Simulation summary

Compound	System	Method	Result
transition state of the gas-phase reaction Hf(CH3)2Cp2 + Si(CH3)(OSiH3)3 → Hf(CH3)3Cp + Si(OSiH3)3(cyclo[CHCHCHCHCH])	singlet path; second reactant: a molecular model of a methyl; surface modeled: a low-k organosilicate	ωB97X-D3(BJ)	bond-breaking Hf···C distance 3.47 Å; Mayer bond order (MBO) of the Hf–C bond being broken 0.15; bond-breaking Si···C distance 2.51 Å; Mayer bond order (MBO) of the Si–C bond being broken 0.40; incipient Hf–C bond distance 2.33 Å; Hf–C Mayer bond order (forming bond) 0.75
gas-phase reaction HfCpCl3 + Si(OH)(OSiH3)3 → Hf(OH)Cl3 + Si(OSiH3)3(cyclo[CHCHCHCHCH])	second reactant: a molecular model of a lone silanol; surface modeled: silica	ωB97X-D3(BJ)	reacting Hf-C bond length in reactant 1 2.47 Å; Mayer bond order in reactant 1 of the Hf–C bond involved in the reaction 1.82; q(Hf) (Hirshfeld, reactant 1) 0.56 e; length of the reacting Si–O bond in the second reactant 1.63 Å; BO_Mayer(Si–O) of the reacting bond in reactant 2 1.34; Hirshfeld charge of the reacting Si atom in the second reactant 0.61 e